At the HSE06 on r2SCAN geometries level, an O atom (bonded to 2 In and 2 Zn; 3.28 Å from the defect) at an O vacancy (charge +2; the missing O was bonded to 1 Ga and 2 Zn; nearest metals Zn at 2.0 Å, Ga at 2.1 Å, Zn at 2.3 Å, In at 3.5 Å and Ga at 3.6 Å) in amorphous In-Ga-Zn oxide (In:Ga:Zn = 4:2:3) (remark: such values missed their lab check; a learned potential made the glass) shows a ¹⁷O NMR quadrupolar coupling parameter C_Q of -2.07 MHz.
At the LAK on r2SCAN geometries level, an O atom (bonded to 2 In, 1 Ga and 1 Zn; 2.72 Å from the defect) at an O vacancy holding one H (charge -1; as H on metal; the missing O was bonded to 3 In and 1 Ga; nearest metals Ga at 2.3 Å, In at 2.3 Å, In at 2.4 Å, In at 2.5 Å and Zn at 3.1 Å) in a-InGaZnO (In:Ga:Zn = 1:2:1) (remark: such values missed their lab check; a learned potential made the glass; it may ionize in a larger cell; metals trap two of the electrons, and in HSE06 such forms are almost never as stable as charge +1; includes a lasting rearrangement of the glass) shows a ¹⁷O NMR quadrupolar coupling parameter C_Q of 1.69 MHz.
According to r2SCAN, an O atom (bonded to 3 Ga at 1.84 to 2.04 Å) in amorphous Ga₂O₃ (a-Ga₂O₃) (quenched structure 1, no defects) (remark: such values missed their lab check; a learned potential made the glass) has a ¹⁷O NMR quadrupolar coupling parameter C_Q of 6.30 MHz and an EFG asymmetry parameter η of 0.05.
According to HSE06 on r2SCAN geometries, an O atom (bonded to 1 In, 1 Ga and 1 Zn; 3.74 Å from the defect) at an O vacancy holding one H (charge +1; as H on metal; the missing O was bonded to 2 Ga and 2 Zn; nearest metals Zn at 1.6 Å, Zn at 2.2 Å, Ga at 2.3 Å, Ga at 2.6 Å and Ga at 3.5 Å) in amorphous InGaZnO₄ generated with a cooling rate of 3 K/ps (remark: such values missed their lab check; a learned potential made the glass) has a ¹⁷O NMR quadrupolar coupling parameter C_Q of 5.29 MHz.
At the LAK on r2SCAN geometries level, an O atom (bonded to 2 In and 2 Ga; 3.46 Å from the defect) at interstitial H (charge +1; as a hydroxyl; nearest metals In at 2.5 Å, In at 2.7 Å, In at 2.7 Å, In at 2.9 Å and Ga at 2.9 Å) in a-InGaZnO (In:Ga:Zn = 3:2:1) (remark: such values missed their lab check; a learned potential made the glass) shows a ¹⁷O NMR quadrupolar coupling parameter C_Q of 3.75 MHz.
At the LAK on r2SCAN geometries level, an O atom (bonded to 1 In and 2 Zn; 3.86 Å from the defect) at an O vacancy holding one H (charge +1; as H on metal; the missing O was bonded to 1 Ga and 2 Zn; nearest metals Ga at 1.7 Å, Zn at 1.9 Å, Zn at 2.9 Å, Ga at 3.4 Å and Zn at 3.4 Å) in a-InGaZnO (In:Ga:Zn = 1:1:4) (remark: such values missed their lab check; a learned potential made the glass) shows a ¹⁷O NMR quadrupolar coupling parameter C_Q of -2.90 MHz.
According to HSE06 on r2SCAN geometries, an O atom (bonded to 3 Ga; 2.59 Å from the defect) at interstitial H (charge -1; as a hydroxyl; nearest metals Ga at 2.3 Å, In at 2.6 Å, Ga at 2.7 Å, In at 3.0 Å and Ga at 3.5 Å) in amorphous In-Ga oxide (In:Ga = 2:1) (remark: such values missed their lab check; a learned potential made the glass; it may ionize in a larger cell; metals trap two of the electrons, and in HSE06 such forms are almost never as stable as charge +1; includes a lasting rearrangement of the glass) has a ¹⁷O NMR quadrupolar coupling parameter C_Q of 4.62 MHz.
According to r2SCAN, an O atom (bonded to 2 In and 1 Zn at 1.93 to 2.26 Å) in amorphous In-Ga-Zn oxide (In:Ga:Zn = 3:1:2) (defect-free, quenched sample 5) (remark: such values missed their lab check; a learned potential made the glass; the sign means little, as η is near 1) has a ¹⁷O NMR quadrupolar coupling parameter C_Q of -3.09 MHz and an EFG asymmetry parameter η of 0.94.